Ni$_{2}$BaSi (100) (#59) (4.0 Å film) was studied in PBEsol+DMFT, where its largest lasting moment of a d shell in the paramagnet equals 0.028 μB, its largest instantaneous moment of a d shell equals 0.916 μB and its mass enhancement of the quasiparticles equals 1.150.